First-principles data

amorphous InGaZnO4 generated with a cooling rate of 270 K/ps, Zn atom (with a share of the trapped electrons; neighbours O at 1.91 and 1.93 Å; nearest metal In at 2.61 Å; 1.48 Å from the defect) at an O vacancy holding one H (charge -1; as H on metal; the missing O was bonded to 2 In and 1 Ga; nearest metals Zn at 1.5 Å, In at 1.9 Å, Zn at 2.1 Å, Zn at 2.6 Å and Ga at 3.0 Å) | LAK on r2SCAN geometries (remark: such values missed their lab check; a learned potential made the glass; metals trap two of the electrons, and in HSE06 such forms are almost never as stable as charge +1; includes a lasting rearrangement of the glass) | quadrupole coupling C_Q of ⁶⁷Zn: 44.3 MHz | field-gradient asymmetry η: 0.24